crystal, space group, case, method, magnetic moment [Bohr magnetons per atom]
PuCl3, P6_3/m, "(0001)-plane biaxial strain: +4.5%, cell clamped out of plane", DFT (r2SCAN), 1.25